Calculated properties

GAM predicts that NaCdP (P6<sub>3</sub>/mmc) has a mean electron mass of 0.06 m_e.
GGA-PBEsol gives InGa<sub>5</sub>P<sub>3</sub>As<sub>3</sub> (P3m1) (remark: doubtful: the gap is so narrow that the bands may be inverted) a mean electron mass of 0.10 m_e.
HSE predicts that Ag<sub>2</sub>CuAsSe<sub>4</sub> (I-4) has a mean electron mass of 0.08 m_e.
GGA-PBEsol predicts that Ca<sub>2</sub>Si<sub>3</sub>O<sub>8</sub> (C2/m) has a mean electron mass of 0.48 m_e.
HSE predicts that Al3P2Bi (P-4m2) has a mean electron mass of 0.40 m_e.
GGA-PBEsol predicts that Lu<sub>2</sub>Sc<sub>2</sub>N<sub>2</sub>O<sub>3</sub> (Cm) has a mean electron mass of 1.06 m_e.
r²SCAN predicts that Mg3Cd2HgTe6 (P3m1) has a mean electron mass of 0.12 m_e.
HSE predicts that caesium tetrachlorozincate (Cs<sub>2</sub>ZnCl<sub>4</sub>) (I4/mmm) has a mean electron mass of 0.51 m_e.